Simulation summary

According to optB88-vdW//rev-vdW-DF2, the reaction Rh(acac)(cod)* → Rh(CH3C(O)CHC(CH2)O)(cod)* + H* on Rh(111) precovered with 2.5 CH3 per nm² (1.57 nm² cell, acac: acetylacetonate, cod: 1,5-cyclooctadiene) (remark: the same calculation in rev-vdW-DF2 missed its lab check on clean surfaces' barriers; the layer rearranges into a higher form than its reference, and a lower one may exist; the search may have missed a lower arrangement of the layer) has an activation barrier relative to the adsorbed reactant of 0.59 eV.

At the RPBE//rev-vdW-DF2 level, *SiI₂ → *SiI + *I on CoSi₂(111) (Si-terminated) shows an activation barrier relative to the adsorbed reactant of 0.26 eV and a TS energy vs. gas-phase reactant of -1.36 eV.

According to RPBE//rev-vdW-DF2, the reaction OH* → H* + O* on Co/Si-terminated CoSi(100) precovered with 15.4 Si per nm² (1.17 nm² of surface per periodic cell) (remark: the surface itself rearranges; the barrier may be too high, as the path starts above the reactants' lowest state) has an activation barrier relative to the adsorbed reactant of 1.47 eV.

At the r2SCAN+rVV10//rev-vdW-DF2 level, the Cl-transfer step from adsorbed SiClCH₃ to the Ru(0001) surface, SiClCH₃* → SiCH₃* + Cl* (remark: the same calculation in rev-vdW-DF2 missed its lab check) shows an activation barrier relative to the adsorbed reactant of 0.02 eV.

According to r2SCAN+rVV10//rev-vdW-DF2, the reaction SiH2* → SiH* + H* on Ir(211) (remark: the same calculation in rev-vdW-DF2 missed its lab check; the saddle is mainly another motion than the bond's breaking) has an activation barrier relative to the adsorbed reactant of 0.05 eV.

According to RPBE//rev-vdW-DF2, NH₂* → NH* + H* on N/Ti-terminated TiN(100) has an activation barrier relative to the adsorbed reactant of 1.68 eV.

According to RPBE//rev-vdW-DF2, the elementary step BC* → C* + B* over the aluminum-terminated (110) facet of Al₃Ta has an activation barrier relative to the adsorbed reactant of 2.23 eV.

According to optB88-vdW//rev-vdW-DF2, the reaction HCl* → Cl* + H* on Si-terminated C54-TiSi2(111) precovered with 7.3 Cl per nm² (1.36 nm² of surface per periodic cell) (remark: the same calculation in rev-vdW-DF2 missed its lab check on clean surfaces' barriers; the surface itself rearranges; the layer rearranges into a lower form than its reference; the layer has a lower arrangement that the search missed; counts from the reactant's rearranged layer; the top may be too high, as its layer is in a higher form than the reactant's; may include a further rebuilding of the surface) has an activation barrier relative to the adsorbed reactant of 0.31 eV.

At the r2SCAN+rVV10//rev-vdW-DF2 level, the Cl-transfer step from adsorbed MoCl₅ to the Mo(110) surface, MoCl₅* → MoCl₄* + Cl* (remark: the same calculation in rev-vdW-DF2 missed its lab check; the path may rise further; it probably has a faster way to split; only an estimate, as no saddle converged; further bonds break past the saddle) shows an activation barrier relative to the adsorbed reactant of 0.11 eV and a TS energy vs. gas-phase reactant of -6.84 eV.

According to rev-vdW-DF2, *SiH₂I → *SiHI + *H on NbSi₂(101̄2) (Si-terminated) (remark: this method missed its lab check; a bond is so stretched that an adsorbate may be little more than its pieces; further bonds break past the saddle) has an activation barrier relative to the adsorbed reactant of 0.20 eV.

At the r2SCAN+rVV10//rev-vdW-DF2 level, the reaction NiHCl* → NiCl* + H* on Ni(111) (remark: the same calculation in rev-vdW-DF2 missed its lab check) shows an activation barrier relative to the adsorbed reactant of 0.29 eV.

At the rev-vdW-DF2 level, the H-transfer step from adsorbed CH₃N(CH₂)CH₃ to the Pt(111) surface, CH₃N(CH₂)CH₃* → CH₃N(CH₂)CH₂* + H* (remark: this method missed its lab check) shows an activation barrier relative to the adsorbed reactant of 0.69 eV.

According to r2SCAN+rVV10//rev-vdW-DF2, the reaction Zn(C2H5)(hfac)* → Zn(hfac)* + C2H5* on Cu(111) (hfac: hexafluoroacetylacetonate) (remark: the same calculation in rev-vdW-DF2 missed its lab check) has an activation barrier relative to the adsorbed reactant of 0.22 eV and a TS energy vs. gas-phase reactant of -1.38 eV.

At the optB88-vdW//rev-vdW-DF2 level, the reaction cyclo[CH(SiCl2)CHCHCHCH]* → cyclo[CH(SiCl)CHCHCHCH]* + Cl* on Ni/Si-terminated NiSi(010) (axes b < a < c) (remark: the same calculation in rev-vdW-DF2 missed its lab check; the saddle has no imaginary mode on a rigid slab) shows an activation barrier relative to the adsorbed reactant of 0.37 eV.

According to rev-vdW-DF2, the reaction Ni(dmap)* → Ni* + dmap* on Ni-terminated δ-Ni2Si(100) (axes b < a < c) (dmap: 1-dimethylamino-2-propoxide) (remark: this method missed its lab check) has an activation barrier relative to the adsorbed reactant of 1.29 eV.

At the rev-vdW-DF2 level, the formation of MoF₄* and NH₂* from Mo(NH₂)F₄* on the Mo/N-terminated (001) facet of β-phase Mo₂N (remark: this method missed its lab check; the program warned about an electronic state) shows an activation barrier relative to the adsorbed reactant of 1.00 eV.